First-principles data

LaRhGeO [P4/nmm], (100) surface, 6.2 Å film
functional: WC
remark: doubtful: it includes the strain energy of another functional's geometry
surface energy: 1.48 J/m²

Mg4In3 [P63/m, #176], Si dopant on an In site (Si_In), 5.56% Si
functional: vdW-DF-C09
density of states within about 0.4 eV of the Fermi level: 0.407 states/eV per atom

Pd3ZnIn2 [P4/mmm, #123], Pt dopant on a Pd site (Pt_Pd) (next to 4 In, 6 Pd and 4 Zn), 1 in 12
functional: SOGGA
density of states within about 0.4 eV of the Fermi level: 0.384 states/eV per atom

Sn5CdTe5Se [Cm, #8]
functional: PBEsol
volume: 29.4 Å³ per atom

YPd2Si [P63/mmc, #194], neutral Si-site vacancy (V_Si), 32-atom cell, from the pure elements
functional: PET-MAD-S 1.6 (machine-learned potential)
formation energy: 2.50 eV

(10-10) Sc2Zn3Al surface [P63/mmc, #194], 4.5 Å film
functional: rev-vdW-DF2
work function: 3.75 eV

SrMg2Rh [Cmcm, #63]
functional: PET-OMAD-S (machine-learned potential)
formation energy: -0.29 eV per atom

LaIrAl [Pnma], neutral Al-on-La antisite, 24-atom cell, from the pure elements
functional: r2SCAN
formation energy: 1.20 eV

Th2Ge, (101) surface slab, about 12 Å thick, with Ga for the outermost Ge
functional: SG4
density of states within about 0.2 eV of the Fermi level: 1.075 states/eV per atom

Mg5P8 [C2/m], Be substituting for Mg (site 3 of 3), 1 in 20
functional: HSE06
remark: doubtful: it includes the strain energy of another functional's geometry
substitution energy: 1.98 eV

LuCu2O4 [I41/a, #88], Hg dopant on a Cu site (Hg_Cu), 1 in 8
functional: AM05
remark: doubtful: it includes the strain energy of another functional's geometry
substitution energy: 0.87 eV

(100) MnPt7Si2 surface [I4/mmm, #139], 5.9 Å film
functional: HSE06
remark: not the ground state; doubtful: it includes the strain energy of another functional's geometry
surface energy: 1.88 J/m²

HgZn2S2Te [P3m1], neutral S-on-Hg antisite, 24-atom cell
functional: HSE06
remark: doubtful: the moment doesn't fit the electron count, so bands are partly filled on this k-mesh
computed widest gap near the Fermi level: 0.952 eV
computed gap between filled and empty levels: 0.000 eV
net spin moment of the cell: 1 μB
largest spin moment on one atom: 0.255 μB

CaF2 (calcium fluoride) [Pnma, #62], Na dopant on a Ca site (Na_Ca), 1 in 8
functional: r2SCAN
net spin moment of the cell: 1 μB
largest spin moment on one atom: 0.229 μB

ZrTiZnGa [I-4m2, #119], Nb dopant on a Zr site (Nb_Zr), 1 in 8
functional: PBEsol
density of states within about 0.4 eV of the Fermi level: 0.752 states/eV per atom

C40 chromium disilicide [P6222, #180]
functional: PBEsol+SOC
computed widest gap near the Fermi level: 0.334 eV
computed gap between filled and empty levels: 0.334 eV
lab value: band gap 0.35 eV (C40, thermal gap, resistivity and Hall effect)

(100) USiSe surface [I4/mmm, #139], 3.9 Å film
functional: PBEsol
surface energy: 1.28 J/m²

ZrSe2 (zirconium diselenide) [Pca21, #29]
functional: HSE06@PBE
computed widest gap near the Fermi level: 1.513 eV
computed gap between filled and empty levels: 1.513 eV
lab value: ZrSe2 (1T, P-3m1): band gap 1.1 eV

MgScZr2, (110) surface slab, about 9 Å thick
functional: HISS+SOC
computed band gap: 0.00 eV

EuMgBi2 [Fmmm, #69]
functional: PBEsol
density of states within about 0.4 eV of the Fermi level: 1.828 states/eV per atom
spin polarisation near the Fermi level: 90.89 %
largest spin moment on one atom: 6.823 μB

K2PuCl6 [C2/m], (110) surface, 17.6 Å film
functional: HSE06
ionization potential: 7.92 eV

Nb2MoSe2Te4 [P3m1, #156]
functional: r²SCAN+rVV10
lattice constant a: 3.539 Å
lattice constant c: 21.32 Å

rutile tin dioxide, Se dopant on a Sn site (Se_Sn), 1 in 8
functional: SevenNet-0 (machine-learned potential)
substitution energy: 4.44 eV

CuTe2Se2 [P-1, #2], neutral H interstitial defect (H_i), 30-atom cell, from the pure elements
functional: r2SCAN
formation energy: 0.13 eV